{"formula": "Y4GaSe3", "sg": "Pm-3m", "xc": "r2SCAN meta-GGA", "principal EFG component V_zz at the Ga site [×10²¹ V/m²]": 0.00, "principal EFG component V_zz at the Se site [×10²¹ V/m²]": 4.39, "η_Q(Se)": 0.00}
{"formula": "Y3Mg3RhAl2", "sg": "P-62m", "xc": "r2SCAN meta-GGA", "principal EFG component V_zz at the Y site [×10²¹ V/m²]": -3.95, "η_Q(Y)": 0.66, "principal EFG component V_zz at the Mg site [×10²¹ V/m²]": -0.35, "η_Q(Mg)": 0.47, "absolute value of eQV_zz/h at the magnesium nucleus [MHz]": 1.69, "highest ν_NQR(Mg) [MHz]": 0.486}
{"formula": "Sr2GaGeSe5", "sg": "Cmc2_1", "xc": "r2SCAN+rVV10", "principal EFG component V_zz at the Ga site [×10²¹ V/m²]": 2.69, "η_Q(Ga)": 0.98, "absolute value of eQV_zz/h at the gallium nucleus [MHz]": 11.1, "highest ν_NQR(Ga) [MHz]": 6.40, "principal EFG component V_zz at the Ge site [×10²¹ V/m²]": -6.12, "η_Q(Ge)": 0.13}
{"formula": "Mg3CuSi2", "sg": "Pnma", "xc": "r2SCAN meta-GGA", "principal EFG component V_zz at the Cu site [×10²¹ V/m²]": 5.20, "η_Q(Cu)": 0.06, "absolute value of eQV_zz/h at the copper nucleus [MHz]": 27.7, "highest ν_NQR(Cu) [MHz]": 13.9}
{"formula": "Sr2I3Br", "sg": "C2/m", "xc": "r2SCAN+rVV10", "principal EFG component V_zz at the Br site [×10²¹ V/m²]": -1.86, "η_Q(Br)": 0.33, "absolute value of eQV_zz/h at the bromine nucleus [MHz]": 13.9, "highest ν_NQR(Br) [MHz]": 7.07}
{"formula": "RbBaPaO4", "sg": "I4mm", "xc": "r2SCAN meta-GGA", "principal EFG component V_zz at the Rb site [×10²¹ V/m²]": -3.23, "η_Q(Rb)": 0.00, "absolute value of eQV_zz/h at the rubidium nucleus [MHz]": 10.4, "highest ν_NQR(Rb) [MHz]": 5.21, "principal EFG component V_zz at the Ba site [×10²¹ V/m²]": -10.8, "η_Q(Ba)": 0.00}
{"formula": "Sr3CaSn4O12", "sg": "Pm", "xc": "r2SCAN meta-GGA", "principal EFG component V_zz at the Ca site [×10²¹ V/m²]": -2.67, "η_Q(Ca)": 0.09, "absolute value of eQV_zz/h at the calcium nucleus [MHz]": 2.63, "highest ν_NQR(Ca) [MHz]": 0.563}
{"formula": "SrPd4In2Ga", "sg": "R-3m", "xc": "r2SCAN meta-GGA", "principal EFG component V_zz at the Sr site [×10²¹ V/m²]": -3.03, "η_Q(Sr)": 0.00, "absolute value of eQV_zz/h at the strontium nucleus [MHz]": 22.3, "highest ν_NQR(Sr) [MHz]": 3.72, "principal EFG component V_zz at the In site [×10²¹ V/m²]": 10.9, "η_Q(In)": 0.00}
{"formula": "Ba6RhAu2O", "sg": "P21/c", "xc": "r2SCAN meta-GGA", "principal EFG component V_zz at the Rh site [×10²¹ V/m²]": -1.77, "η_Q(Rh)": 0.54, "principal EFG component V_zz at the O site [×10²¹ V/m²]": 1.29, "η_Q(O)": 0.42, "absolute value of eQV_zz/h at the oxygen nucleus [MHz]": 0.797, "highest ν_NQR(O) [MHz]": 0.231}
{"formula": "SrMg2PtGa", "sg": "I4mm", "xc": "r2SCAN meta-GGA", "principal EFG component V_zz at the Sr site [×10²¹ V/m²]": 5.55, "η_Q(Sr)": 0.00, "absolute value of eQV_zz/h at the strontium nucleus [MHz]": 40.9, "highest ν_NQR(Sr) [MHz]": 6.82, "principal EFG component V_zz at the Mg site [×10²¹ V/m²]": -1.00, "η_Q(Mg)": 0.53}
{"formula": "BaSrCu2", "sg": "P-6m2", "xc": "r2SCAN+rVV10", "principal EFG component V_zz at the Ba site [×10²¹ V/m²]": -5.79, "η_Q(Ba)": 0.00, "absolute value of eQV_zz/h at the barium nucleus [MHz]": 33.0, "highest ν_NQR(Ba) [MHz]": 16.5, "principal EFG component V_zz at the Sr site [×10²¹ V/m²]": -0.59, "η_Q(Sr)": 0.00}
{"formula": "Sr10InRu4O20", "sg": "I4/m", "xc": "r2SCAN meta-GGA", "principal EFG component V_zz at the In site [×10²¹ V/m²]": -9.19, "η_Q(In)": 0.00, "absolute value of eQV_zz/h at the indium nucleus [MHz]": 171, "highest ν_NQR(In) [MHz]": 28.6, "principal EFG component V_zz at the Ru site [×10²¹ V/m²]": 3.48, "η_Q(Ru)": 0.40}